First-principles data

compound & system & functional & remark & result \\
\hline
the reaction Ru(CH2CHCH2)2(cod)* + O* → Ru(CH2CHCH2)2* + cyclo[CH(O)CH2CH2CHCHCH2CH2CH]* on Ru(0001) & cod: 1,5-cyclooctadiene & harmonic transition-state theory on optB88-vdW//rev-vdW-DF2 & the same calculation in rev-vdW-DF2 missed its lab check on barriers; only an estimate, as no saddle converged & log10 of the forward rate constant in site⁻¹ s⁻¹ at 200 °C and unit coverages -4.2; log10 of the forward rate constant in site⁻¹ s⁻¹ at 300 °C and unit coverages -0.7; log10 of the forward rate constant in site⁻¹ s⁻¹ at 400 °C and unit coverages 1.7; common logarithm of the rate constant of the back reaction in s⁻¹ per site, at 300 °C and unit coverages -12.2 \\
surface reaction BF₃_ads → BF₂_ads + F_ads on single-crystal Mo(111) & - & harmonic transition-state theory on rev-vdW-DF2 & this method missed its lab check on barriers & log10 of the rate constant of the forward reaction in s⁻¹ at 200 °C 9.8; log10 of the rate constant of the forward reaction in s⁻¹ at 300 °C 10.4; log10 of the rate constant of the forward reaction in s⁻¹ at 400 °C 10.9; common logarithm of the rate constant of the back reaction in s⁻¹ per site, at 300 °C and unit coverages 10.8; log10 γ at 300 °C, γ = reaction probability per gas-surface collision 0.0 \\